r²SCAN run on Na6SbAsO8 (space group P23) finished: electron effective mass = 0.46 m_0